First-principles data

Within r²SCAN on HSE06 geometries, an Ag interstitial in α-gallium nitride (charge +2, spin 1/2, about Cs symmetry, nucleus: Ga with 4 N at 1.90 to 1.95 Å, 1.9 Å from the atom with the most spin) (remark: the isotropic part lacks core polarization; in a test radical the isotropic part was over 25% off the all-electron value) is found to have an A$_{iso}$(⁶⁹Ga) of -79.6 MHz and a Ga-69 dipolar hyperfine constant A$_{dip}$ (A∥ = A$_{iso}$ + 2A_dip) of -1.29 MHz.